Simulation summary

crystal	symmetry	case	functional	remark	result
CrIr6Ti	P4/mmm, tetragonal	-	PBEsol+DMFT	-	maximum PM-phase persistent d-shell moment 0.629 Bohr magnetons; maximum equal-time d-shell moment 2.131 Bohr magnetons; mass enhancement factor 1.244
N4NbTiV2	P4/mmm, tetragonal	+2% (110) biaxial strain	DFT-PBEsol	-	electronic density of states near the Fermi level (within about 0.2 eV) 0.715 states/eV per atom; energy difference ΔE with respect to the unstrained lattice 15.22 meV atom⁻¹; mean in-plane stress σ∥ (positive = tensile) 13.05 GPa
CSe2	P42/mnm	-	r²SCAN+D3(BJ)	-	crystallographic density Dx 3.059 g/cm^3; mean distance to the closest neighbouring atom 1.690 angstrom; a-axis lattice constant 5.621 angstrom; unit-cell parameter c 5.839 angstrom; avg. 1NN shell distance (Se site) 1.690 angstrom
CsFO3PbSi	P-6m2, hexagonal	in the unit cell of CsPbCO3F	GW (G0W0 from HSE06)	-	computed band gap Eg 5.49 eV
TiVFeCo	F-43m	-	DFT-r2SCAN	-	formation energy per atom -0.19 eV atom⁻¹
BaBiMgO6Ta	F-43m, cubic	-	BEEF-vdW	-	wavenumber of the lowest-lying optical phonon at the Brillouin zone centre (negative if imaginary) -245.7 1/cm
Ag6NbPS8	P-4m2, tetragonal	-	DFT-PBEsol	-	hole eff. mass (directional harmonic avg.) 0.796 m_0
Na2VS2F	C2/m	-	DFT-HSE06	doubtful	computed band gap Eg 1.74 eV
Ga2GeIr4Mg4Si	I4mm, tetragonal	-	DFT-PBEsol	-	formation energy per atom -0.48 eV atom⁻¹
C7H6N4S3	P-1, triclinic	-	DFT (LDA)	-	computed direct band gap 1.816 eV
rock-salt niobium carbide	Fm-3m, cubic	-0.8% (110) biaxial strain	SCAN	-	electronic density of states near the Fermi level (within about 0.2 eV) 0.348 states/eV per atom; avg. Fermi velocity vF 8.457 10⁵ m/s
Br7STa3	Cm, monoclinic	+3% uniaxial deformation along [010]	r²SCAN+D3(BJ)	-	reflectivity R(λ = 589 nm) 23.74 %; real part of the complex refractive index at 589 nm 2.888; extinction coefficient at 589 nm 0.175; real part of the complex refractive index at 193 nm 2.500; extinction coefficient at 193 nm 1.150
ordered Sn0.5Ge1.5Pb3	I-4m2, tetragonal	+1.5% (001) biaxial strain	DFT-r2SCAN	-	a-axis lattice constant 4.665 angstrom; unit-cell parameter c 32.78 angstrom; crystallographic density Dx 7.355 g/cm^3; mean distance to the closest neighbouring atom 2.818 angstrom; shortest Sn nearest-neighbour distance 2.909 angstrom; longest Sn bond length in the first coordination shell 2.909 angstrom
CuRh2Se4	Fd-3m, cubic	-1.5% (100) biaxial strain	DFT-r2SCAN	-	crystallographic density Dx 7.187 g/cm^3; mean distance to the closest neighbouring atom 2.406 angstrom; shortest Rh nearest-neighbour distance 2.474 angstrom; longest Rh bond length in the first coordination shell 2.484 angstrom; strain along the (100) plane normal 1.853 %
BeHg3S4	P-43m	at 2 GPa	DSH	-	computed band gap Eg 1.49 eV
CdI2O2Sr2	C2/m, monoclinic	-	DFT-HSE06	-	computed band gap Eg 4.10 eV